reaction RhCl(PF₃)₂* → RhCl(PF₃)* + PF₃* on Si-terminated MnP-type RhSi(011) (axes b < a < c); harmonic transition-state theory on r2SCAN+rVV10//rev-vdW-DF2 (remark: the same calculation in rev-vdW-DF2 missed its lab check on barriers; it probably has a faster way to split); decadic logarithm of the forward rate coefficient in s⁻¹ at 200 °C 3.2; decadic logarithm of the forward rate coefficient in s⁻¹ at 300 °C 4.8; decadic logarithm of the forward rate coefficient in s⁻¹ at 400 °C 5.9; log10 of the reverse reaction rate per site in s⁻¹ at unit coverages and 300 °C 6.9; log10 of the reaction probability per gas-surface collision at 300 °C 0.0
elementary step cyclo[CH₂CH₂CH₂CHCH]* → cyclo[CH₂CH₂CHCHCH]* + H* on the Al/Rh-terminated RhAl(110) surface; optB88-vdW//rev-vdW-DF2 (remark: not checked against measurements); ΔE of reaction with adsorbates at infinite separation 0.21 eV
amorphous SiO₂ with 4.1 × 10¹⁴ Si-CH₃ groups/cm², etch step (*O)3Si(CH3) + HF(g) + H2O(g) → (*O)2SiF(CH3) + *OH + H2O(g) (HF breaking the Si-O back bond, with H2O as the proton's relay), at the silicon atom originally bound to oxygen at 1.62, 1.64 and 1.67 Å and to carbon at 1.85 Å, with the 1.62 Å bond being cleaved, 1.45 nm² slab model; RPBE//r2SCAN+rVV10 (remark: not checked against measurements; one patch of a glass that a learned potential made; one site of one small amorphous model); co-adsorption energy of the two reactant molecules (negative if bound) -0.52 eV; ΔE_rxn (separated reactants → separated products, best site found) -2.00 eV
the gas-phase dissociative ionization e⁻ + CuF(NH2) → CuF + NH2⁺ + 2 e⁻; CCSD(T)//ωB97X-D3(BJ) (remark: not checked against measurements); thermochemical threshold Eth(0 K) 13.69 eV
OH-terminated amorphous HfO₂ (6.7 OH nm⁻²), reaction O-H* + GeH4 → O-GeH3* + H2, at a gas pressure of 10 Pa, in a 1.19 nm² simulation cell; transition-state theory on optB88-vdW//r2SCAN+rVV10 (remark: r2SCAN+rVV10 missed its lab check on sticking probabilities; one patch of a glass that a learned potential made); log10(net TOF / s⁻¹) at 150 °C, without competing reactions -12.9; log10(net TOF / s⁻¹) at 250 °C, without competing reactions -10.3; log10(net TOF / s⁻¹) at 350 °C, without competing reactions -8.6; log10(net TOF / s⁻¹) at 450 °C, without competing reactions -7.3
gas-phase dissociative electron attachment e⁻ + SeCl(OMe) → SeCl⁻ + OCH3; PBE0-D3(BJ)//ωB97X-D3(BJ) (remark: not checked against measurements); thermochemical threshold Eth(0 K) -0.15 eV
amorphous In-Ga-O with In:Ga = 1:1, O atom (neighbours Ga at 1.89 Å (which has 4 O), In at 2.05 Å (4 O), In at 2.10 Å (5 O); 2.53 Å from the defect) at an O vacancy (charge +2; the missing O was bonded to 3 In and 1 Ga; nearest metals In at 2.2 Å, Ga at 2.3 Å, In at 2.5 Å, In at 2.6 Å and Ga at 3.8 Å); r²SCAN (remark: such values missed their lab check; a learned potential made the glass); ¹⁷O quadrupole coupling C_Q (eQV_zz/h) 6.12 MHz; asymmetry ηQ of the quadrupole coupling tensor 0.48
the gas-phase reaction Ga(triaz)3 → Ga(triaz)2 + triaz, triaz: 1,3-diisopropyltriazenido; ωB97M-V//PBE0-D3(BJ) (remark: not checked against measurements); reaction enthalpy for bond cleavage at 298 K 367.9 kJ/mol; reaction Gibbs free energy at 298 K and 1 bar 295 kJ/mol; reaction Gibbs free energy at 500 K and 1 bar 244 kJ/mol; reaction Gibbs free energy at 700 K and 1 bar 193 kJ/mol